* 4H-SiC, rhenium incorporated on the silicon sublattice, 4H polytype, charge +2, spin 1/2, on the quasi-cubic site of Si, about C1 symmetry, nucleus: Si with 4 C at 1.87 to 1.94 Å, 3.18 Å from the atom with the most spin: hybrid DFT (HSE06) net unpaired spin inside the atomic Voronoi polyhedron 0.015 electrons, integrated s spin density inside the atomic PAW sphere 0.003 electrons, site-projected net spin of p character (PAW sphere) 0.008 electrons, d-orbital spin population in the atom's PAW sphere 0.001 electrons
* HfO2 (Pca21, No. 29), titanium-hydrogen pair (Ti_Hf–H_i), charge -3, spin 1, about C1 symmetry, nucleus: Hf with 7 O at 2.04 to 2.28 Å, 3.51 Å from the atom with the most spin: hybrid DFT (HSE06) (remark: the electron may be partly the host's own) net unpaired spin inside the atomic Voronoi polyhedron 0.002 electrons, d-orbital spin population in the atom's PAW sphere 0.002 electrons
* diamond cubic Si (Fd-3m, No. 227), bismuth-selenium pair (Bi_Si–Se_Si), charge 0, spin 1/2, about C3v symmetry, nucleus: Si with 4 Si at 2.36 Å, 3.66 Å from the atom with the most spin, mean of 6 alike: PBEsol on HSE06 geometries (remark: probably depends on the cell's size) net unpaired spin inside the atomic Voronoi polyhedron 0.012 electrons